Computed values

| compound | case | theory | remark | result |
|---|---|---|---|---|
| amorphous In-Ga oxide (In:Ga = 3:1) | O atom (bonded to 4 In; 3.47 Å from the defect) at an O vacancy holding one H (charge -1; as H on metal; the missing O was bonded to 3 In and 1 Ga; nearest metals In at 2.1 Å, In at 2.2 Å, Ga at 2.5 Å, In at 2.7 Å and In at 3.6 Å) | DFT-r2SCAN | such values missed their lab check; a learned potential made the glass; it may ionize in a larger cell; metals trap two of the electrons, and in HSE06 such forms are almost never as stable as charge +1 | quadrupole coupling C_Q of ¹⁷O -0.93 MHz; field-gradient asymmetry η 0.81 |
| non-crystalline In–Ga–Zn oxide with [In]:[Ga]:[Zn] = 2:3:1 | O atom (bonded to 1 In, 1 Ga and 2 Zn at 1.97 to 2.28 Å), defect-free, quenched sample 6 | HSE06 on r²SCAN geometries | such values missed their lab check; a learned potential made the glass | quadrupole coupling C_Q of ¹⁷O -2.99 MHz |